Simulation summary

At the r2SCAN+rVV10 level, AgAsP2Se6 (R-3) shows a heat of formation of -0.14 eV per atom.
At the r2SCAN+rVV10 level, Ca3S2Cl2 (C2/m) shows a heat of formation of -2.56 eV per atom.
According to r2SCAN+U, Bi3Mn2O7 (Cm) has a heat of formation of -1.57 eV per atom.
At the DFT-r2SCAN level, LaAuIn (Pnma) shows a heat of formation of -0.83 eV per atom.
At the DFT-r2SCAN level, Hf4Ta2Zn3C3 (C2/c) shows a heat of formation of -0.60 eV per atom.
According to r2SCAN+U, Cr2VMoO6 (R3) has a heat of formation of -2.28 eV per atom.
At the DFT-r2SCAN level, ScIrPtIn (I-4m2) shows a heat of formation of -0.88 eV per atom.
According to DFT-r2SCAN, Ca4Pd3Ag (Pmm2) has a heat of formation of -0.59 eV per atom.
According to r2SCAN+rVV10, C10H8CdN6S2 (Cmce) has a heat of formation of 0.02 eV per atom.
According to DFT-r2SCAN, Ti3Ni7As4 (C2/m) has a heat of formation of -0.59 eV per atom.
According to DFT-r2SCAN, Co2Ni3Pt3 (Pmmm) has a heat of formation of -0.11 eV per atom.
According to DFT-r2SCAN, NiRuAs (F-43m) has a heat of formation of -0.18 eV per atom.
According to r2SCAN+rVV10, SbAsP2 (R3m) has a heat of formation of 0.11 eV per atom.
According to DFT-r2SCAN, Na3Cr2H9 (P-3m1) has a heat of formation of -0.19 eV per atom.
According to DFT-r2SCAN, Ba3Ga3Ge2 (Cmcm) has a heat of formation of -0.61 eV per atom.
According to DFT-r2SCAN, Y4Ga2Ge5 (P2/m) has a heat of formation of -0.78 eV per atom.
According to r2SCAN+rVV10, C12H8Cl2N2O2Os (Pc) has a heat of formation of -0.25 eV per atom.
According to r2SCAN+U, ZnFe2AsO4 (C2/c) has a heat of formation of -1.10 eV per atom.
At the r2SCAN+rVV10 level, Tl2AgPdCl6 (I4/m) shows a heat of formation of -0.94 eV per atom.
According to DFT-r2SCAN, WCrMnGa (F-43m) has a heat of formation of 0.09 eV per atom.
At the r2SCAN+rVV10 level, C18H14N4S3 (C2/c) shows a heat of formation of 0.04 eV per atom.
According to r2SCAN+rVV10, C4H9Br3FMnN (P2_1) has a heat of formation of -0.53 eV per atom.
At the r2SCAN+U level, Rb3Cu2NiCl9 (P-3m1) shows a heat of formation of -1.37 eV per atom.
At the r2SCAN+rVV10 level, TiSbSe3 (Pnma) shows a heat of formation of -0.83 eV per atom.